SnGe7 [#8], As substituting for Sn, substitution level 1/4 / PBEsol / substitution energy E_sub 0.1 eV
HgZnTe2 [R3m], Au substituting for Zn, 1 in 7 / r2SCAN / substitution energy E_sub 1.4 eV
Cd4Se3Te [#123], Sb substituting for Te, substitution level 1/4 / rev-vdW-DF2 (remark: doubtful: it includes the strain energy of another functional's geometry) / substitution energy E_sub 1.0 eV
PdNiSi [Cm], Cu substituting for Si (next to 4 Ni and 5 Pd), 1 in 9 / PET-MAD-S 1.6 (machine-learned potential) / substitution energy E_sub 1.9 eV
GeSi9 [R3m], Mg substituting for Si (site 4 of 9), 1 in 36 / PET-OMat-S (machine-learned potential) / substitution energy E_sub 2.1 eV
GeSi3O8 [#65], Ga substituting for Si (site 1 of 2), substitution level 1/6 / MACE-MPA-0+D3(BJ) (machine-learned potential) / substitution energy E_sub 3.8 eV
Bi2Sb4Se2Te7 [#1], Sn substituting for Bi (next to 2 Se and 4 Te), substitution level 1/4 / PET-OMAD-S+D3(BJ) (machine-learned potential) / substitution energy E_sub -0.2 eV
B2S2Te [#109], As substituting for S, substitution level 1/12 / PET-OMat-S (machine-learned potential) / substitution energy E_sub 1.3 eV
pyrite-type palladium diselenide, P substituting for Se, substitution level 1/16 / PBE / substitution energy E_sub -0.2 eV
AlB2-type NbB2 [P6/mmm], Zr substituting for Nb, 1 in 8 / vdW-DF-C09 (remark: doubtful: it includes the strain energy of another functional's geometry) / substitution energy E_sub -0.9 eV
ThCr2Si2-type BaRu2As2, P substituting for As, substitution level 1/10 / PBEsol (remark: doubtful: it includes the strain energy of another functional's geometry) / substitution energy E_sub -0.8 eV
Ta2W3CN4 [#187], O substituting for C, substitution level 1/4 / PBE (remark: doubtful: it includes the strain energy of another functional's geometry) / substitution energy E_sub -2.3 eV
Hf2ZrS5Se [#156], Cl substituting for Se, substitution level 1/4 / LDA (remark: doubtful: it includes the strain energy of another functional's geometry) / substitution energy E_sub -1.0 eV
rock-salt TiN [Fm-3m], S substituting for N, 1 in 16 / PET-MAD-S 1.6 (machine-learned potential) / substitution energy E_sub 2.8 eV
WC-type niobium(III) nitride, Bi substituting for Nb, substitution level 1/18 / PET-OMat-S (machine-learned potential) / substitution energy E_sub 6.2 eV
Bi2Sb4Te9 [#1], As substituting for Te (site 3 of 9), substitution level 1/18 / r²SCAN+rVV10 (remark: doubtful: it includes the strain energy of another functional's geometry) / substitution energy E_sub 0.9 eV
NbMoS4 [#187], Sb substituting for Nb, +3% biaxial strain in the (0001) plane, 1/4 doping / r²SCAN+D3(BJ)+SOC / substitution energy E_sub 4.8 eV
In6Ga2PAs7 [Pm], Ge substituting for As (site 2 of 7), 1 in 14 / PET-OMat-S (machine-learned potential) / substitution energy E_sub 1.1 eV
Zr2TiN3 [#164], Hf substituting for Zr, substitution level 1/8 / SevenNet-0 (machine-learned potential) / substitution energy E_sub -0.3 eV
BaTi2As2O [#123], Hf substituting for Ti, substitution level 1/8 / PBE (remark: doubtful: it includes the strain energy of another functional's geometry) / substitution energy E_sub 0.0 eV
SnSi2 [#164], P substituting for Si (next to 1 Si and 3 Sn), substitution level 1/16 / revPBE (remark: doubtful) / substitution energy E_sub -0.1 eV
B1 magnesium monoxide, N substituting for O, substitution level 1/16 / PBEsol+D3(BJ) (remark: doubtful: it includes the strain energy of another functional's geometry) / substitution energy E_sub 5.9 eV
HfTiGe2Si2 [F222], Mn substituting for Ti, 1 in 6 / MACE-MPA-0 (machine-learned potential) / substitution energy E_sub 1.6 eV
Ge5SiN8 [#166], Al substituting for Ge (4-fold site), substitution level 1/10 / MACE-MPA-0 (machine-learned potential) / substitution energy E_sub -2.6 eV